Calculated properties

C5N4 (R3c), at 1 GPa
functional: PBEsol+D3(BJ)
electron band mass: 1.84 mₑ

Sr3NbFe2Se9 (P-3m1, #164)
functional: PBEsol+SOC
density of states N(E) averaged over approximately E_F ± 0.4 eV: 0.715 states/eV per atom
highest spin moment of any atom: 2.574 Bohr magnetons
largest orbital moment magnitude on any atom: 0.090 Bohr magnetons

PbSiAs2 (P3m1, #156)
functional: DFT-LDA
density of states N(E) averaged over approximately E_F ± 0.2 eV: 0.362 states/eV per atom
average Fermi velocity: 6.499 10⁵ m/s

Cs2NaBiBr6 (Fm-3m)
functional: PET-MAD-S 1.6+D3(BJ) (machine-learned potential)
Voigt–Reuss–Hill shear modulus: 10.06 GPa
Young's modulus (Voigt–Reuss–Hill average): 25.54 GPa
C11: 38.20 GPa
C12: 8.56 GPa
C44: 7.73 GPa
VRH Poisson's ratio: 0.269

Li4CoN2 (Immm)
functional: r2SCAN meta-GGA
Voigt–Reuss–Hill shear modulus: 28.38 GPa
Young's modulus (Voigt–Reuss–Hill average): 71.93 GPa
VRH Poisson's ratio: 0.267
longitudinal sound speed in the polycrystalline material: 6.418 km/s
polycrystalline transverse sound velocity: 3.617 km/s
Debye temperature from elastic constants: 515.6 K

SnPtS3Te (P3m1, #156)
functional: rev-vdW-DF2
mean atomic volume: 22.9 Å3/atom

C2H3AgClN (P21/m)
functional: SevenNet-l3i5+D3(BJ) (machine-learned potential)
mean atomic volume: 13.2 Å3/atom

MgCdScN (R3m)
functional: DFT-LDA
remark: doubtful: it includes the strain energy of another functional's geometry
formation energy per atom: -0.27 eV atom⁻¹

Ca3Zn3Cd (Imm2, #44)
functional: HSE06 hybrid DFT
mean atomic volume: 26.4 Å3/atom

CaInI3 (R3m, #160)
functional: r2SCAN meta-GGA
bulk modulus B_0: 14 GPa

Sn2Cr3Se8 (C2/m, #12)
functional: WC
density of states N(E) averaged over approximately E_F ± 0.4 eV: 0.379 states/eV per atom
spin polarization P close to the Fermi level: 25.45 %
highest spin moment of any atom: 3.015 Bohr magnetons

TiMnIrRu (P42/mmc, #131)
functional: r2SCAN meta-GGA
bulk modulus B_0: 227 GPa